DFT results

rhombohedral CuSiAsS in R3m by LDA (remark: doubtful: the gap is so narrow that the bands may be inverted) -> mean electron mass 0.23 m_e
Ag2ZnSiS4 in I-4 by HISS -> mean electron mass 0.24 m_e
rhombohedral InCsC2S6 in R-3 by mBJ -> mean electron mass 1.00 m_e
cubic TlAuYLi in F-43m by TASK (remark: doubtful: the gap is so narrow that the bands may be inverted) -> mean electron mass 0.46 m_e
BeZnGe2P2As2 in P1 by HSEsol+SOC -> mean electron mass 0.41 m_e
Pb2SrHf2O7 in I4/mmm by WC -> mean electron mass 0.62 m_e
CsMg2GaSe4 in I-42m by TM -> mean electron mass 0.19 m_e
monoclinic TiAg2BaF8 in P2/m by GGA-PBEsol (remark: doubtful) -> mean electron mass 2.28 m_e
triclinic Ga2Al2SrS7 in P-1 by optPBE-vdW -> mean electron mass 0.39 m_e
ScYN2 in P4/nmm by HSE06 (remark: doubtful) -> mean electron mass 0.25 m_e
monoclinic SnHgCu2SSe3 in Cm by HISS+SOC -> mean electron mass 0.10 m_e
orthorhombic Al3GaN3P in Amm2 by mBJ -> mean electron mass 0.30 m_e
monoclinic YSc2N3 in P2_1/m by r²SCAN (remark: doubtful) -> mean electron mass 0.23 m_e
orthorhombic ordered In0.4Ga0.4Al0.2As in Imm2 by GGA-PBEsol (remark: doubtful: the gap is so narrow that the bands may be inverted) -> mean electron mass 0.02 m_e
tetragonal Mg5OSe4 in I-4m2 by optB86b-vdW -> mean electron mass 0.20 m_e
orthorhombic GaAlSrPo4 in I222 by r²SCAN -> mean electron mass 0.22 m_e